Computed values

## fcc Cu Σ9 (221)[1-10] symmetrical tilt grain boundary containing Ni, dopant on Cu site, 2.61 dopant atoms/nm²
r2SCAN results
remark: the solute's site lies off the boundary plane
d_min(Ni-Cu): 2.44 Å
Bader charge q_B of the Ni impurity: -0.08 e
Δδ_n (normal expansion, relative to clean GB): -0.01 Å